DFT results

According to HSE06 hybrid DFT, O substituting for P (OP) in beta-ZnP₂ (4e site (0.08, 0.74, 0.89)) has a transition level above valence band (+1/0) of 0.46 eV, a transition level below conduction band (+1/0) of 0.98 eV, a transition level above valence band (0/-1) of 0.97 eV and a transition level below conduction band (0/-1) of 0.47 eV.
At the r2SCAN+rVV10 with HSE06 band edges level, Al substituting for Ge (AlGe) in MgCdGe₂As₄ [I4̄, #82] (2b (0, 0, 0.5)) shows a transition level above valence band (0/-1) of 0.02 eV and a transition level below conduction band (0/-1) of 1.09 eV.
At the DD-RSH-CAM level, K on Ba's site in Ba2MgMoO6 [Fm-3m] shows a transition level above valence band (+1/0) of 1.20 eV, a transition level below conduction band (+1/0) of 3.30 eV, a transition level above valence band (0/-1) of 1.72 eV and a transition level below conduction band (0/-1) of 2.77 eV.
At the r2SCAN meta-GGA level, Cl on O's site next to Y on Zr's site in monoclinic ZrO2 [P21/c] shows a transition level above valence band (0/-1) of 4.14 eV.
According to HSE06 hybrid DFT, O substituting for P (OP) in Cd₂Sn₂AsP₃ [C2, #5] (2b (0, 0.75, 0.5)) (remark: further charges may be stable) has a transition level above valence band (+1/-1) of 0.80 eV and a transition level below conduction band (+1/-1) of 0.16 eV.
According to HSE06 hybrid DFT, a Ga interstitial (Gaᵢ) in Pr₄Ga₂O₉ [P2₁/c, #14] (remark: 4f levels left out) has a transition level above valence band (+3/+1) of 2.82 eV and a transition level below conduction band (+3/+1) of 2.34 eV.
According to HSE06 hybrid DFT, interstitial Ta (Taᵢ) in cubic Sc₂O₃ [Ia3̄, #206] has a transition level above valence band (+5/+4) of 2.65 eV, a transition level below conduction band (+5/+4) of 3.07 eV, a transition level above valence band (+4/+3) of 3.26 eV, a transition level below conduction band (+4/+3) of 2.45 eV, a transition level above valence band (+3/+2) of 3.48 eV and a transition level below conduction band (+3/+2) of 2.24 eV.
At the DD-RSH-CAM level, Se vacancy in Mo2Se3S [P3m1] (site 1a at 0 0 0.62) (remark: further charges may be stable) shows a transition level above valence band (0/-1) of 1.00 eV and a transition level below conduction band (0/-1) of 0.22 eV.